DFT results

1. orthorhombic Nb<sub>6</sub>HfC<sub>2</sub>N<sub>5</sub> (space group Imm2, no. 44), at a pressure of 4 GPa: hybrid DFT (HSE06) computed band gap 0.00 eV
2. TeO2 (space group C2/c): HSE06+D3(BJ) computed band gap 3.77 eV [experiment: TeO2 (P41212): optical gap 3.5 eV]
3. CaPdP (space group P63/mmc), on the lattice of SrPdP: WC computed band gap 0.00 eV
4. tetragonal Mg<sub>3</sub>Cd<sub>2</sub>ZnTe<sub>6</sub> (magnesium cadmium zinc telluride) (space group P-4m2, no. 115), +1.5% [001] uniaxial strain, lateral dimensions fixed: DFT (PBEsol) computed band gap 1.40 eV
5. cubic intermetallic Cr<sub>4</sub>CoRh (space group F-43m, no. 216): hybrid DFT (HSE06) computed band gap 0.00 eV
6. tetragonal Cu<sub>2</sub>TlAlSe<sub>4</sub> (copper thallium aluminum selenide) (space group I-42m, no. 121): mBJ computed band gap 0.00 eV
7. inverse Heusler CoFe<sub>2</sub>Ge, (110) biaxial strain, ε = -2%: DFT (r2SCAN) computed band gap 0.00 eV
8. hexagonal RbKNaSb (rubidium potassium sodium antimonide) (space group P6<sub>3</sub>mc, no. 186): hybrid DFT (HSE06) computed band gap 0.88 eV
9. monoclinic WNbGe<sub>2</sub>Si<sub>2</sub> (space group C2/m, no. 12), at a pressure of 2.5 GPa: hybrid DFT (HSE06) computed band gap 0.00 eV
10. Al2Te2S3 (space group C2/m): rev-vdW-DF2 computed band gap 0.73 eV
11. TaNb5C3S6 (space group Cm): HSE03 computed band gap 0.00 eV
12. monoclinic TaNbPdSe<sub>6</sub> (tantalum niobium palladium selenide) (space group Cm, no. 8), using the TaNbPdS<sub>6</sub> cell parameters: hybrid DFT (HSE06) computed band gap 0.00 eV
13. Tl2PbBr4 (space group C2/m), -3.6% uniaxial strain along [100], other dimensions held: hybrid DFT (HSE06) computed band gap 2.83 eV
14. monoclinic Ca<sub>2</sub>MoO<sub>5</sub> (calcium molybdenum oxide) (space group C2, no. 5): hybrid DFT (HSE06) computed band gap 4.53 eV
15. tetragonal intermetallic NbFe<sub>2</sub>Al (space group P4/mmm, no. 123): TPSS computed band gap 0.00 eV
16. Yb2AgAuIn4 (space group Amm2), -1.5% uniaxial strain along [010]: DFT (PBEsol) computed band gap 0.00 eV
17. Se (space group C2221): GW (G0W0@PBE) computed band gap 1.46 eV [experiment: Se (hexagonal, P3121): band gap 1.77 eV]
18. monoclinic yttrium pentaphosphide (space group P2<sub>1</sub>/m, no. 11), uniaxial strain ε = +3% along [100]: hybrid DFT (HSE06) computed band gap 0.69 eV
19. tetragonal RbCs<sub>2</sub>SbF<sub>6</sub> (space group I4/m, no. 87): hybrid DFT (HSE06) computed band gap 5.30 eV
20. orthorhombic BaRu<sub>2</sub>Ge<sub>2</sub> (barium ruthenium germanide) (space group Fddd, no. 70), under biaxial strain of +3% in the (010) plane, other dimensions fixed: DFT (PBEsol) computed band gap 0.00 eV
21. trigonal Al<sub>2</sub>MgGeO<sub>6</sub> (space group P-3m1, no. 164): DFT (LDA) (remark: doubtful: the gap is so narrow that the bands may be crossed or inverted) computed band gap 0.07 eV
22. tetragonal VCu<sub>3</sub>Se<sub>2</sub>Te<sub>2</sub> (space group I-4m2, no. 119): hybrid DFT (HSE06) computed band gap 1.33 eV
23. trigonal In<sub>4</sub>NP<sub>2</sub>Sb (space group P3m1, no. 156), P3m1 site ordering, fraction of unlike pairs = 10%: hybrid DFT (HSE06) computed band gap 0.00 eV
24. LaYCu2Ni2 (space group P-3m1): DFT (r2SCAN) computed band gap 0.00 eV
25. Cu2STe (space group R3m), at 4.5 GPa: MS1 computed band gap 0.00 eV
26. MgZrGa6 (space group C2/m), P4/mmm order: hybrid DFT (HSE06) computed band gap 0.00 eV
27. tetragonal intermetallic Zr<sub>2</sub>AuAl (space group I4/mmm, no. 139): hybrid DFT (HSE06) computed band gap 0.00 eV
28. monoclinic Mg<sub>2</sub>CdI<sub>6</sub> (magnesium cadmium iodide) (space group C2/m, no. 12), at a pressure of 4 GPa: HSE06+D3 computed band gap 3.14 eV
29. orthorhombic intermetallic Ta<sub>2</sub>Pt<sub>3</sub> (space group Immm, no. 71): LAK computed band gap 0.00 eV
30. monoclinic zirconium triselenide (space group P2<sub>1</sub>/m, no. 11), under biaxial strain of +3% in the (001) plane, other dimensions fixed: rev-vdW-DF2 computed band gap 0.51 eV [experiment: unstrained ZrSe3 (ZrSe3 type, P21/m): optical gap 1.25 eV]
31. KOsOBr4 (space group C2/m), -2.4% uniaxial strain along [001]: vdW-DF-cx computed band gap 0.00 eV
32. tetragonal LiLuO<sub>2</sub> (lithium lutetium oxide) (space group I4<sub>1</sub>/amd, no. 141), (110) biaxial strain, ε = +1.5%: r²SCANh computed band gap 5.38 eV